Calculated properties

formula & symmetry & system & functional & remark & result \\
\hline
pristine RuAl(110) & - & Cl atom (in Cl3Nb; bonded to Nb; Cl-Nb 2.31 Å) of reacted NbCl5 (split into Cl3Nb (on Al and Ru) and 2 × Cl (on Al and Ru)), coverage 1.00 per nm² & r2SCAN ΔSCF on r2SCAN+rVV10 geometries & its lab check passed, but had no case like this; other products may be lower & Cl 2p3/2 binding energy (referenced to the Fermi level, calibrated to one measured line) 198.29 eV \\
alpha-alumina & - & interstitial copper, charge 0, spin 1/2, about C1 symmetry, nucleus: O with 4 Al at 1.80 to 2.21 Å and 1 Cu at 2.22 Å, 2.21 Å from the atom with the most spin & HSE & this charge is never the stable one & ¹⁷O HFC principal value Aii (lowest in magnitude) -163 MHz; ¹⁷O HFC principal value Aii (second largest in magnitude) -163 MHz; principal component of A(¹⁷O) with the largest absolute value -209 MHz; core-polarization contribution to the ¹⁷O isotropic hyperfine coupling constant 9.83 MHz \\
gas-phase reaction Ge(OiPr)2 → Ge(OH)(OiPr) + propene & - & - & transition-state theory on ωB97M(2)//PBE0-D3(BJ) & not checked against measurements & log10(k∞/s⁻¹) at 200 °C -14.7; log10(k∞/s⁻¹) at 300 °C -9.7; log10(k∞/s⁻¹) at 400 °C -6.2 \\
Zn+Zr co-substituted rocksalt GaN (cation-site fractions: 12.5% Zn, 12.5% Zr) & - & stress-free, one quasi-random Ga36Zn6Zr6N48 cell & r2SCAN+rVV10 & - & crystal volume per cation-sublattice site 19.73 Å^3 \\
tin triphosphide & R-3m & r2SCAN structure & r2SCAN + SOC & - & ballistic conductance per unit area across the (0001) plane 0.337 ×10¹⁵ S/m²; ballistic conductance per unit area across the (10-10) plane 0.238 ×10¹⁵ S/m²; ballistic conductance per unit area across the (11-20) plane 0.244 ×10¹⁵ S/m²; ballistic conductance per unit area across the (10-11) plane 0.261 ×10¹⁵ S/m² \\
H-terminated 4H-SiC(0001) (one H per surface Si atom) & - & band of the torsion of CH3 bonded to Si (2 modes per cell) at the reacting site after the step Si-H* + SiMe3(NMe2) → Si-SiMe3* + HNMe2, 1.0 nm² cell & GGA-PBEsol & the product may have lower forms; less sure, as it couples to atoms that were held & intensity-weighted average harmonic wavenumber 281 1/cm \\
a free-standing (011) film of 8 cation layers cut from polar orthorhombic (Pca21) Hf0.5Zr0.5O2 & - & polar axis c, Hf and Zr in alternate planes, with 1 HCl taken up on each face per 37 Å² cell & r2SCAN+rVV10 & not checked against measurements; it may have no barrier to the lower form; only metastable & cation interlayer distance d_7,8, counted from the positive polar face 1.574 angstrom \\
one N atom replacing one O atom in amorphous In-Ga-Zn oxide (In:Ga:Zn atomic ratio 4:1:1) & - & mean over 4 sites with 3 In around the replaced O & HSE & a learned potential made the glass; not checked against measurements, and a related check on crystals missed; a single hole may be bound too weakly & effective correlation energy U 0.38 eV \\